Calculated properties

Calculations on Dy5Mg24 [No. 217] with r²SCAN yield a reflectivity for light of wavelength 450 nm of 70 %, a reflectivity for light of wavelength 550 nm of 69 %, a reflectivity for light of wavelength 633 nm of 75 % and a reflectivity for light of wavelength 650 nm of 75 %. With r²SCAN, we obtain for MgIn2Sn [No. 99] an average Bader charge of Mg of 1.42 e, an average Bader charge of In of -0.30 e and an average Bader charge of Sn of -0.83 e.